DFT results

crystal & space group & case & theory & remark & hole effective mass mh* harmonically averaged over directions [mₑ] \\
\hline
orthorhombic Al₅As₃Se₃ & Pmm2 & external pressure of 0.5 GPa & PBEsol & - & 0.830 \\
PbTi2SnO6 & Amm2 & - & mBJ & doubtful & 0.796 \\